Calculated properties

| Compound | Case | Method | Remark | Result |
|---|---|---|---|---|
| [WF6(H2O)]⁰(aq) | capped trigonal prismatic, singlet | B3LYP-D4/C-PCM with no outer waters | - | highest harmonic wavenumber 3767 cm-1 |
| the gas-phase reaction CH3CH2OH + cyclo[OSiH2OSiH2OSiH2] → CH3CH2OSiH2OSiH2OSiH2OH | second reactant: a molecular model of a siloxane ring of three Si; surface modeled: silica | ωB97X-D3(BJ) | - | activation entropy at 298 K and 1 bar (from separated reactants, singlet path) -163.4 J/(mol K); zero-point contribution to the activation enthalpy (from separated reactants, singlet path) -3.5 kJ/mol |
| gaseous OsO2F2⁺ | doublet, cation of: difluorodioxoosmium | ωB97X-D3(BJ) | - | Os-O distance (center to ligand) 1.647 Å; Os-F distance (center to ligand) 1.808 Å; F-Os-F angle 93 degrees; F-Os-O angle 112 degrees; O-Os-O angle 115 degrees |
| a-InGaZnO4 | O atom (neighbours Ga at 1.90 Å (which has 5 O), Zn at 1.98 Å (3 O), In at 2.19 Å (4 O), In at 2.42 Å (4 O); 2.84 Å from the defect) at an O vacancy (charge +1; the missing O was bonded to 2 In, 1 Ga and 1 Zn; nearest metals Zn at 2.2 Å, In at 2.2 Å, In at 2.4 Å, Ga at 2.8 Å and Zn at 3.2 Å) | LAK on r²SCAN geometries | not checked against measurements; a learned potential made the glass; it may ionize in a larger cell; this form is never the stable one in HSE06 | isotropic ¹⁷O hyperfine coupling -110 MHz; principal ¹⁷O hyperfine value (smallest in size) -99.0 MHz; principal ¹⁷O hyperfine value (middle in size) -99.0 MHz; principal ¹⁷O hyperfine value (largest in size) -131 MHz |